elpasolite Cs2NaLaCl6 (space group Fm-3m)
functional: PBEsol
lowest ω<sub>opt</sub>(Γ) (< 0 if imaginary): -37.67 cm^-1
orientationally averaged electronic relative permittivity ε<sub>r</sub>,∞: 2.797
n<sub>∞</sub> (orientational average): 1.672
double refraction (n<sub>e</sub> − n<sub>o</sub>): 0.000

TiMoRu2 (space group P4/mmm), on the lattice of TiNbRu2
functional: PET-MAD-S 1.6 (machine-learned potential)
lowest ω<sub>opt</sub>(Γ) (< 0 if imaginary): 116.9 cm^-1